Task: estimate the HSE06-D3(BJ)//r²SCAN+rVV10 result for the reaction O-Hf(OiPr)3* → O-Hf(OH)(OiPr)2* + MeCH=CH2 (alkene elimination; following O-H* + Hf(OiPr)4 → O-Hf(OiPr)3* + iPrOH; the grafted Hf is bonded to one O and one OH of the surface) on low-cristobalite SiO2(101) carrying 4.9 single (Q³) SiOH groups per 100 Å² (1.63 nm² cell) (remark: not checked against measurements).
Answer: energy barrier 1.80 eV and E_a,rev (from adsorbed products) 1.28 eV

Task: estimate the RPBE//r²SCAN+rVV10 result for the reaction Ge-H* + Hf(NEtMe)4 → Ge-NEtMe* + HfH(NEtMe)3 (ligand's swap with surface hydrogen) on Ge(100)-2×1 with both atoms of every dimer capped by a single H (1.28 nm² cell) (remark: not checked against measurements; crowded by its periodic images).
Answer: energy barrier from a local minimum to a saddle point, largest along the path 1.78 eV, transition-state energy relative to the separated reactants 2.43 eV and ΔE‡_rev, largest rise from a minimum to a saddle 0.13 eV